Simulation summary

HSE06 on r2SCAN geometries predicts that an O atom (bonded to 4 Zn; 3.07 Å from the defect) at an O vacancy holding one H (charge -1; as H on metal; the missing O was bonded to 1 In, 1 Ga and 2 Zn; nearest metals Zn at 1.6 Å, In at 1.6 Å, Zn at 2.1 Å, Zn at 2.4 Å and Ga at 2.9 Å) in amorphous multicomponent oxide with In, Ga and Zn cations in a mole ratio of 1:1:4 (remark: such values missed their lab check; a learned potential made the glass; it may ionize in a larger cell; metals trap two of the electrons, and in HSE06 such forms are almost never as stable as charge +1) has a ¹⁷O quadrupole coupling constant (C_Q) of -2.52 MHz.
DFT (r2SCAN) gives an O atom (bonded to 2 In and 1 Ga; 3.92 Å from the defect) at interstitial H (charge +1; as a hydroxyl; nearest metals Zn at 2.2 Å, Ga at 2.4 Å, In at 2.5 Å, In at 2.8 Å and In at 2.9 Å) in amorphous multicomponent oxide with In, Ga and Zn cations in a mole ratio of 5:1:3 (remark: such values missed their lab check; a learned potential made the glass; the sign means little, as η is near 1) a ¹⁷O quadrupole coupling constant (C_Q) of 3.63 MHz and an asymmetry parameter η of the electric field gradient tensor of 0.93.
DFT (r2SCAN) predicts that an O atom (bonded to 1 In, 1 Ga and 1 Zn; 3.08 Å from the defect) at an O vacancy holding one H (charge -1; as H on metal; the missing O was bonded to 1 Ga and 2 Zn; nearest metals Zn at 1.6 Å, Ga at 1.7 Å, Zn at 2.1 Å, Zn at 2.8 Å and Zn at 3.7 Å) in low-density non-crystalline InGaZnO4 (mass density 5.24 g/cm³) (remark: such values missed their lab check; a learned potential made the glass; it may ionize in a larger cell; metals trap two of the electrons, and in HSE06 such forms are almost never as stable as charge +1) has a ¹⁷O quadrupole coupling constant (C_Q) of 4.33 MHz and an asymmetry parameter η of the electric field gradient tensor of 0.47.
DFT (r2SCAN) predicts that an O atom (bonded to 2 In and 1 Ga; 3.53 Å from the defect) at an O vacancy holding two H (charge +2; as one H on metal and a hydroxyl; the missing O was bonded to 2 Ga and 1 Zn; nearest metals Ga at 1.8 Å, Ga at 1.9 Å, Zn at 2.1 Å, Ga at 2.5 Å and Ga at 3.7 Å) in amorphous multicomponent oxide with In, Ga and Zn cations in a mole ratio of 2:1:1 (remark: such values missed their lab check; a learned potential made the glass) has a ¹⁷O quadrupole coupling constant (C_Q) of -2.93 MHz and an asymmetry parameter η of the electric field gradient tensor of 0.57.
DFT (r2SCAN) gives an O atom (bonded to 4 Ga at 1.82 to 2.28 Å) in amorphous Ga2O3 (defect-free, quenched sample 2) (remark: such values missed their lab check; a learned potential made the glass) a ¹⁷O quadrupole coupling constant (C_Q) of 2.59 MHz and an asymmetry parameter η of the electric field gradient tensor of 0.85.
HSE06 on r2SCAN geometries gives an O atom (bonded to 3 Ga; 2.50 Å from the defect) at an O vacancy (charge +2; the missing O was bonded to 1 In and 2 Ga; nearest metals Ga at 2.2 Å, In at 2.3 Å, Ga at 2.4 Å, Ga at 3.4 Å and Zn at 3.5 Å) in amorphous multicomponent oxide with In, Ga and Zn cations in a mole ratio of 2:3:1 (remark: such values missed their lab check; a learned potential made the glass) a ¹⁷O quadrupole coupling constant (C_Q) of 6.24 MHz.
DFT (r2SCAN) predicts that an O atom (bonded to 1 In and 3 Zn; 2.98 Å from the defect) at an O vacancy holding two H (charge 0; as two H on metals; the missing O was bonded to 3 In; nearest metals In at 2.0 Å, In at 2.3 Å, In at 2.8 Å, Zn at 3.5 Å and Zn at 3.6 Å) in a-InZnO (In:Zn = 1:5) (remark: such values missed their lab check; a learned potential made the glass; the sign means little, as η is near 1) has a ¹⁷O quadrupole coupling constant (C_Q) of 1.73 MHz and an asymmetry parameter η of the electric field gradient tensor of 0.98.
LAK on r2SCAN geometries predicts that an O atom (bonded to 1 Ga and 2 Zn; to 3 Zn without the defect; 3.25 Å from the defect) at interstitial H (charge -1; as a hydroxyl; nearest metals Zn at 2.3 Å, Zn at 2.4 Å, Zn at 2.8 Å, Zn at 2.8 Å and In at 2.8 Å) in amorphous multicomponent oxide with In, Ga and Zn cations in a mole ratio of 5:1:6 (remark: such values missed their lab check; a learned potential made the glass; it may ionize in a larger cell; metals trap two of the electrons, and in HSE06 such forms are almost never as stable as charge +1; includes a lasting rearrangement of the glass) has a ¹⁷O quadrupole coupling constant (C_Q) of 3.76 MHz.
DFT (r2SCAN) predicts that an O atom (bonded to 3 In; 3.83 Å from the defect) (the lower in coupling of 2 such) at an O vacancy (charge +2; the missing O was bonded to 3 In; nearest metals In at 2.4 Å, In at 2.6 Å, In at 2.8 Å, In at 3.8 Å and In at 3.9 Å) in amorphous In2O3 (remark: such values missed their lab check; a learned potential made the glass) has a ¹⁷O quadrupole coupling constant (C_Q) of 3.20 MHz and an asymmetry parameter η of the electric field gradient tensor of 0.72.
LAK on r2SCAN geometries gives an O atom (bonded to 2 In and 1 Ga; to 3 In and 1 Ga without the defect; 2.61 Å from the defect) at an O vacancy holding one H (charge -1; as H on metal; the missing O was bonded to 3 In and 1 Ga; nearest metals Ga at 1.6 Å, In at 2.2 Å, In at 2.4 Å, In at 2.5 Å and Ga at 3.4 Å) in amorphous multicomponent oxide with In, Ga and Zn cations in a mole ratio of 2:1:2 (remark: such values missed their lab check; a learned potential made the glass; it may ionize in a larger cell; metals trap two of the electrons, and in HSE06 such forms are almost never as stable as charge +1; includes a lasting rearrangement of the glass; the sign means little, as η is near 1) a ¹⁷O quadrupole coupling constant (C_Q) of -4.86 MHz.
DFT (r2SCAN) gives an O atom (bonded to 1 In and 2 Ga; 3.46 Å from the defect) at interstitial H (charge -1; as H on metal; nearest metals Zn at 1.6 Å, Ga at 1.8 Å, Ga at 2.7 Å, Ga at 3.4 Å and Ga at 3.4 Å) in amorphous multicomponent oxide with In, Ga and Zn cations in a mole ratio of 1:4:1 (remark: such values missed their lab check; a learned potential made the glass; usually not the lowest form at this charge) a ¹⁷O quadrupole coupling constant (C_Q) of 3.49 MHz and an asymmetry parameter η of the electric field gradient tensor of 0.33.
DFT (r2SCAN) gives an O atom (bonded to 3 In and 1 Ga; to 2 In and 1 Ga without the defect; 3.07 Å from the defect) at interstitial H (charge +1; as a hydroxyl; nearest metals In at 2.6 Å, In at 2.6 Å, In at 2.7 Å, In at 3.1 Å and In at 3.3 Å) in amorphous multicomponent oxide with In, Ga and Zn cations in a mole ratio of 3:1:2 (remark: such values missed their lab check; a learned potential made the glass) a ¹⁷O quadrupole coupling constant (C_Q) of 4.59 MHz and an asymmetry parameter η of the electric field gradient tensor of 0.58.
HSE06 on r2SCAN geometries gives an O atom (bonded to 3 In; 3.38 Å from the defect) at an O vacancy (charge 0; the missing O was bonded to 3 In; nearest metals In at 1.9 Å, In at 2.5 Å, In at 2.5 Å, In at 3.1 Å and In at 3.3 Å) in a-InZnO (In:Zn = 5:1) (remark: such values missed their lab check; a learned potential made the glass; it may ionize in a larger cell) a ¹⁷O quadrupole coupling constant (C_Q) of 8.15 MHz.
HSE06 on r2SCAN geometries gives an O atom (bonded to 1 In and 2 Ga; 2.46 Å from the defect) at an O vacancy (charge 0; the missing O was bonded to 2 In and 1 Ga; nearest metals In at 1.6 Å, Ga at 1.9 Å, In at 2.0 Å, Ga at 3.2 Å and Ga at 3.2 Å) in amorphous In-Ga-Zn oxide (In:Ga:Zn = 1:3:2) (remark: such values missed their lab check; a learned potential made the glass) a ¹⁷O quadrupole coupling constant (C_Q) of 5.71 MHz.
DFT (r2SCAN) predicts that an O atom (bonded to 4 In; 2.68 Å from the defect) at an O vacancy (charge +2; the missing O was bonded to 4 In; nearest metals In at 2.3 Å, In at 2.4 Å, In at 2.4 Å, In at 2.8 Å and In at 3.4 Å) in amorphous multicomponent oxide with In, Ga and Zn cations in a mole ratio of 10:1:1 (remark: such values missed their lab check; a learned potential made the glass; the sign means little, as η is near 1) has a ¹⁷O quadrupole coupling constant (C_Q) of -2.17 MHz and an asymmetry parameter η of the electric field gradient tensor of 0.97.
LAK on r2SCAN geometries predicts that an O atom (bonded to 3 In; 3.87 Å from the defect) at interstitial H (charge -1; as H on metal; nearest metals In at 1.7 Å, In at 2.4 Å, In at 3.1 Å, Zn at 3.3 Å and Zn at 3.6 Å) in amorphous In-Ga-Zn oxide (In:Ga:Zn = 4:2:3) (remark: such values missed their lab check; a learned potential made the glass; usually not the lowest form at this charge) has a ¹⁷O quadrupole coupling constant (C_Q) of 3.80 MHz.